Simulation summary

Formula; Space group; Functional; Result
Ba₂YGeSe₅; Cmc2₁; r2SCAN+rVV10; "mean Bader charge (Ba) 1.46 e; mean Bader charge (Y) 1.96 e; mean Bader charge (Ge) 0.78 e; mean Bader charge (Se) -1.13 e"
Ti₄O₇; P1; r2SCAN+U shifted to the HSE06 gap; "calculated onset above band gap 0.08 eV; onset of direct absorption at 10 per μm 1.43 eV; direct absorption at 589 nm 19 per μm; efficiency of an ideal solar cell 0.5 μm thick by direct absorption 30.2 %"
PuICl; P3m1; r2SCAN+rVV10; volume 33 Å³ per atom
Pt₃In₂Ga₂; C2/m; r²SCAN; "permittivity at 633 nm (ε1) -8.0; permittivity at 633 nm (ε2) 11"
NiTi₃Sn₂(PO₄)₆; R3; r2SCAN+U; "field gradient Vzz (Ni) 0.59 ×10²¹ V/m²; field gradient's asymmetry (Ni) 0.00; quadrupole coupling size (Ni) 2.33 MHz; highest NQR line (Ni) 1.16 MHz"
Pb₃Ti₂O₇; I4/mmm; r²SCAN; mean electron effective mass 0.75 electron masses
C₆H₇BrN₂O₂; Fdd2; r2SCAN+rVV10; distance to the next valence band 0.00 eV
CaPtZn; Cmcm; r²SCAN; "electrons per atom (filled shells, Pt 5d) 9.5; band centre from the Fermi level (filled shells, Pt 5d) -3.14 eV; electrons per atom (filled shells, Zn 3d) 10; band centre from the Fermi level (filled shells, Zn 3d) -7.40 eV"
Ga₂₇As₂₆N; F4̄3m; r²SCAN; "gap slope with pressure 40.2 meV/GPa; calculated gap slope with log volume -2.98 eV; hydrostatic bulk modulus 74.1 GPa"
YU₂O₆; Imm2; r2SCAN+U; "electron density of states mass 5.7 m_e; effective density of conduction states at 300 K 3.4e+20 per cm³; distance to the next conduction band of its spin 0.07 eV; hole mass 16 m_e; hole density of states mass 19 m_e; effective density of valence states at 300 K 2.1e+21 per cm³"
Ba₂In₂Bi₂P; C2/m; r2SCAN+rVV10; "mean Bader charge (Ba) 1.26 e; mean Bader charge (In) 0.17 e; mean Bader charge (Bi) -0.70 e; mean Bader charge (P) -1.47 e"
AgHg₂InSe₄; Cm; r2SCAN+rVV10; "mean Bader basin volume (Ag) 23.9 Å³; mean Bader basin volume (Hg) 26.9 Å³; mean Bader basin volume (In) 21.5 Å³; mean Bader basin volume (Se) 31.5 Å³"
Na2LiNpCl8; P2/m; r2SCAN+U; "calculated least direct gap 0.53 eV; calculated band gap with spin-orbit coupling 0.49 eV"
La₅Re₂O₁₂; C2/m; HSE; calculated band gap 1.1 eV
Ca₂CuZn₄Si₃; P4̄m2; r²SCAN; "interband ε2 (0.5 eV) 20; interband ε2 (0.75 eV) 17; interband ε2 (1 eV) 20; interband ε2 (1.25 eV) 16; interband ε2 (1.5 eV) 16; interband ε2 (2 eV) 14"
CdSiO3; P21/c; r²SCAN; "electrons per atom (filled shells, Cd 4d) 9.9; band centre from the valence band top (filled shells, Cd 4d) -5.85 eV; electrons per atom (filled shells, Si 3p) 0.9; band centre from the valence band top (filled shells, Si 3p) -4.27 eV; electrons per atom (filled shells, O 2p) 5.2; band centre from the valence band top (filled shells, O 2p) -2.54 eV"